1. Pd5Pt5Cu2 (space group C2/m, no. 12): r2SCAN meta-GGA plasma energy in r2SCAN 4.68 eV, resistivity at 300 K of a square wire 8 nm wide in r2SCAN 28.2 μΩ cm, phonon-limited resistivity at 77 K by Ziman's formula in r2SCAN 3.08 μΩ cm, Drude lifetime of the electrons at 300 K in r2SCAN 13.1 fs, rise of the phonon-limited resistivity with temperature at 300 K in r2SCAN 0.352 % per K, ratio of the highest to the lowest resistivity by direction in r2SCAN 1.53
2. Ti2TaMo2 (space group R-3m, no. 166): OFR2 net moment 0.0 μB/atom
3. magnesium thioindate (space group Fd-3m, no. 227): r2SCAN meta-GGA energy of formation -1.0 eV/atom
4. Sr2ZnIrO6 (space group P21/c): Meep, on r2SCAN with the gap of HSE06 wire-grid extinction ratio at 248 nm 5.4 dB, wire-grid transmittance at 248 nm 72 %
5. triple perovskite barium cobalt tantalate: Boltzmann equation in r2SCAN+U share of the lattice thermal conductivity that is tunnelling between modes at 300 K by the Boltzmann equation in r2SCAN+U 7.61 %, mean width of the phonons, as a share of their frequency, at 300 K by the Boltzmann equation in r2SCAN+U 1.67 %
6. In3AsP2 (space group Cc, no. 9): r2SCAN+rVV10 shear modulus 32 GPa, Young's modulus 83 GPa
7. SrPrAl3O7(110) surface (space group Cmm2, no. 35): r2SCAN meta-GGA surface energy 2.0 J/m2
8. Hf5Ge3 (space group I4/mcm), (101) surface: r2SCAN meta-GGA surface energy 1.8 J/m2
9. Bi4CdSe7 (space group P21/m, no. 11), temperature: 900, bands: hse06, carriers: electrons, doping: 19: strained cells' levels (r2SCAN, without spin-orbit coupling) electrons' deformation potential 3.6 eV
10. Ti3ON (space group R3c): r2SCAN meta-GGA shear modulus 127 GPa, Young's modulus 322 GPa
11. Ag2InGaS4 (space group I-4, no. 82): r2SCAN meta-GGA density 4.76 g/cm³, energy above competing phases 0 meV/atom, cohesive energy 3.44 eV/atom
12. Ag2HgSnTeSe3 (space group Cm, no. 8): r2SCAN+rVV10 net moment 0.0 μB/atom